DFT results

| crystal | space group | system | theory | remark | result |
|---|---|---|---|---|---|
| BaPd2Al3 | P6/mmm | Ag dopant on a Pd site, 1-in-12 replacement | DFT (r2SCAN) | - | unit cell dimension a 5.768 angstrom; lattice parameter c 4.200 angstrom; doped-site bond distance d_avg, averaged over the 6 nearest neighbours 2.744 angstrom; lattice volume change on a per-atom basis 0.546 % |
| HfTiTaPd | P4mm | (110)-oriented surface, film thickness 9.1 Å | DFT (PBEsol) | - | specific surface energy 2.16 J m-2 |
| SrCoNiP2 | I-4m2 | (100)-oriented surface, film thickness 3.8 Å | hybrid DFT (HSE06) | doubtful | calculated energy gap 0.56 eV |
| Zr2PtS6 | P-3m1 | neutral Zr antisite on the Pt site, cell size N_atoms = 36 | DFT (PBEsol) | - | calculated largest E_g near the Fermi energy 0.486 eV; calculated occupied-unoccupied gap 0.486 eV |
| Na2TiTeO6 | R-3 | (11-20) surface, 5.4 Å film | N12 | - | calculated minimum direct energy gap 2.432 eV |
| BaIrAs2 | Cmcm | (001)-oriented surface, film thickness 4.5 Å | SOGGA | - | electronic density of states near the Fermi level (within about 0.2 eV) 0.523 states/eV per atom |
| La2YSb2 | P4/mbm | Ga substituting for Sb, 1 in 16 | SG4 | doubtful: it includes the strain energy of another functional's geometry | substitution energy 1.27 eV |
| Fe2CoPd8 | C2/m | - | DFT (PBEsol) | - | volume per atom 13.8 Å3/atom |
| CdZn5S5Se | Cm | - | ωB97X | - | calculated largest E_g near the Fermi energy 7.111 eV; calculated occupied-unoccupied gap 7.111 eV |
| Cu3AsTe4 | Pmn2_1 | - | hybrid DFT (HSE06) | - | calculated energy gap 0.00 eV |
| Cd4HgSe5 | I-4m2 | (100) surface, 4.3 Å film | HSEsol | - | E_vac − E_CBM 3.75 eV |
| Ba3NbTi2O9 | P-3m1 | - | MS-PBEl | - | electronic density of states near the Fermi level (within about 0.4 eV) 0.204 states/eV per atom |